Compound  Symmetry  Case  Functional  ΔE_sub [eV]
Pd3NiSe4  P42/m  Sb substituting for Pd (site 1 of 2), 1 in 12  DFT (PBEsol)  0.47
Ga5Al3P5As3  P1  Si substituting for Al (next to 1 As, 1 Ga and 2 P), 1 in 6  DFT (PBEsol)  0.94
BiSeO3Cl  P212121  Sb substituting for Se, 1 in 4  DFT (PBEsol)  0.19
ε-Fe₅Al₈  -  Co-for-Fe substitution (12-fold site), 1 out of 10  MACE-MPA-0 (machine-learned potential)  -0.27